r²SCANh predicts that wolframite-type MgWO₄ (P2/c) has an εs of 13. Measurements on it find a static permittivity of 18 (298 K, eps11 component, 5-500 kHz).

r2SCAN meta-GGA predicts that Dy2Y2Ir3 (I213) has a formation enthalpy of -0.8 eV per atom.